4H-silicon carbide, carbon–carbon complex (C_Si–C_i), 4H polytype, charge +2, Cs symmetry; HSE06 at r2SCAN's lattice; minimum C-C bond distance at the defect site 1.403 Å